Computed values

With PBEsol on HSE06 geometries, we obtain for a defect pair of a carbon substitutional and the carbon interstitial in diamond cubic Si in Fd-3m (charge -1, spin 1/2, about C2v symmetry, nucleus: Si with 4 Si at 2.35 to 2.36 Å, 9.24 Å from the atom with the most spin, mean of 4 alike) a N↑ − N↓ in the atom's Voronoi cell of 0.003 electrons.